* hexagonal MoSi$_{2}$ (molybdenum silicide) (space group P6$_{2}$22), (10$\bar{1}$1) cleavage, C40, cut sharing the atoms of one plane between the two halves, Si outermost on each: DFT (r2SCAN) (remark: treated as a metal, though r2SCAN gives it a small gap; this cut was chosen for its relaxed work, and a flat one may break fewer bonds) bonds cut per unit area of the cleavage plane 56.8 per nm²
* cubic GaAs (gallium arsenide) (space group F$\bar{4}$3m), (111) cleavage, cleavage between adjacent Ga and As planes spaced 2.46 Å apart: DFT (r2SCAN) bonds cut per unit area of the cleavage plane 7.2 per nm², longitudinal modulus along the plane normal 151 GPa
* hexagonal Ti (space group P6$_{3}$/mmc), (10$\bar{1}$1) cleavage, cut across the 1.86 Å interlayer gap: DFT (r2SCAN) (remark: in r2SCAN the structure is unstable, or nearly so, even before it's strained) bonds cut per unit area of the cleavage plane 45.1 per nm², longitudinal modulus along the plane normal 187 GPa
* NiSi (space group Pnma), cleavage on the (100) plane, MnP-type structure, axes b < a < c, cut between atomic planes 0.73 Å apart, with Si outermost on both sides: DFT (r2SCAN) bonds cut per unit area of the cleavage plane 43.0 per nm², longitudinal modulus along the plane normal 309 GPa
* tetragonal TaP (tantalum phosphide) (space group I4$_{1}$md), (001) cleavage, NbAs-type, cleaved between atomic layers 1.90 Å apart to give Ta- and P-terminated surfaces: DFT (r2SCAN) bonds cut per unit area of the cleavage plane 18.1 per nm², longitudinal modulus along the plane normal 312 GPa
* hexagonal MoC (molybdenum carbide) (space group P$\bar{6}$m2), (0001) cleavage, WC-type, cleaved between atomic layers 1.41 Å apart to give Mo- and C-terminated surfaces: DFT (r2SCAN) bonds cut per unit area of the cleavage plane 40.9 per nm², longitudinal modulus along the plane normal 900 GPa